Formula & Case & Functional & Remark & Energy of mixing from WS2 and WSe2 as such sheets [meV/atom] \\
\hline
W3Se5S & sheet & optB88-vdW & doubtful: the cell and its end members may not have kept one structure & 0.318 \\
W3Se4S2 & ultrathin sheet & GFN1-xTB (tight binding) & doubtful: the cell and its end members may not have kept one structure & -7.742 \\
W3SeS5 & ultrathin sheet & GGA-PBEsol & doubtful: the cell and its end members may not have kept one structure & -0.216 \\